formula; space group; case; theory; remark; result
Y2GaTe; R-3m; on the lattice of La2GaTe; r²SCAN; -; "near-Fermi-level density of states (DOS, window half-width ≈ 0.2 eV) 0.519 states/eV per atom; mean Fermi speed 4.368 10⁵ m/s; unscreened plasma energy averaged over polarisation directions 2.959 eV; Drude plasma frequency for light polarized in the basal plane 3.514 eV; ħω_p,c 1.249 eV; direction-averaged ρλ 26.70 10⁻¹⁶ Ω m²"
SnGe2Te3; Cm; -; r²SCAN; without LO-TO splitting; maximum zone-center phonon frequency (no LO-TO splitting) 151 1/cm
SnCs2Cl4Br2; I4/mmm; -; PBEsol; -; "G_H 6.11 GPa; isotropic Young's modulus in the Voigt–Reuss–Hill (VRH) scheme 15.43 GPa; elastic stiffness constant C11 20.10 GPa; elastic stiffness constant C12 5.26 GPa; elastic stiffness constant C13 7.83 GPa"
WYN3; Pm; -; WC; doubtful: it includes the strain energy of another functional's geometry; formation energy -1.29 eV atom⁻¹